Calculated properties

Cd4SnSiO8 [P2/m, no. 10] by HISS => hole conductivity effective mass (directional harmonic mean) 3.783 m₀, Hill shear modulus 59.54 GPa, aggregate Young's modulus Y (VRH) 160.5 GPa, Γ-point frequency of the computational cell's topmost phonon branch 841.9 cm⁻¹, Poisson's ratio (Voigt–Reuss–Hill average) 0.348, polycrystalline P-wave velocity 5.865 km s⁻¹
MgCdZn2Se4 [I-42m] by r2SCAN => hole conductivity effective mass (directional harmonic mean) 0.351 m₀
AlFeB2O6 [R-3, no. 148] by PBEsol+U (remark: not the ground state) => hole conductivity effective mass (directional harmonic mean) 1.143 m₀, highest spin magnetic moment among all atomic sites 4.342 μB
Cd4SSeTe2 [R3m, no. 160] by r2SCAN+rVV10 => hole conductivity effective mass (directional harmonic mean) 0.220 m₀
Zr2TiSiO8 [Imm2, no. 44] by TM => hole conductivity effective mass (directional harmonic mean) 1.780 m₀
Ba2HfSe4 [I4/mmm, no. 139] by mBJ => hole conductivity effective mass (directional harmonic mean) 0.876 m₀
Cd2Al2O5 [R3m, no. 160] by PBEsol => hole conductivity effective mass (directional harmonic mean) 2.546 m₀
Pb3Zn2Se2Te3 [Cm] by rev-vdW-DF2 => hole conductivity effective mass (directional harmonic mean) 0.530 m₀
BeCN2 [I-4m2, no. 119] by TM (remark: doubtful) => hole conductivity effective mass (directional harmonic mean) 0.760 m₀
Mg3ZnSi2O8 [R-3m] by r2SCAN (remark: doubtful) => hole conductivity effective mass (directional harmonic mean) 1.404 m₀
Cu4Zn2Si2Se7S [Pm, no. 6] by PBEsol => hole conductivity effective mass (directional harmonic mean) 0.302 m₀, Hill shear modulus 31.06 GPa, aggregate Young's modulus Y (VRH) 81.85 GPa, Γ-point frequency of the computational cell's topmost phonon branch 452.0 cm⁻¹, enthalpy of mixing ΔH_mix from the Pmn21 end members Cu2ZnSiS4 and Cu2ZnSiSe4 0.283 meV atom⁻¹, Poisson's ratio (Voigt–Reuss–Hill average) 0.318
SrBePH [P3m1, no. 156] by LDA => hole conductivity effective mass (directional harmonic mean) 0.482 m₀
CdMg2SeTe2 [C222, no. 21] by PBEsol => hole conductivity effective mass (directional harmonic mean) 0.517 m₀
PbCdBr2I2 [C2/m, no. 12] by rVV10 (remark: doubtful) => hole conductivity effective mass (directional harmonic mean) 0.736 m₀
Li3AgCl4 [R3m] by PBEsol => hole conductivity effective mass (directional harmonic mean) 2.153 m₀, Hill shear modulus 6.10 GPa, aggregate Young's modulus Y (VRH) 16.99 GPa, c11 33.61 GPa, c12 20.30 GPa
AlPSnS [P3m1, no. 156] by r2SCAN+rVV10 => hole conductivity effective mass (directional harmonic mean) 0.423 m₀